Simulation summary

[r2SCAN+rVV10] pristine rhodium (111) substrate, surface Rh atom (bonded to 9 Rh, and to Al of the adsorbate; level with the adsorbate-free surface's top heavy atom) beside intact adsorbed AlMeCl2, 1.01 nm⁻² coverage: min. Rh-Rh bond distance = 2.63 angstrom, longest Rh–Rh bond length = 2.79 angstrom, r(Rh_surf–Al_ads) = 2.45 angstrom